Al6Ir5Fe (Cmmm, No. 65), element: Ir; r²SCAN; mean screening shift of the Ir 4f7/2 core level: 0.45 eV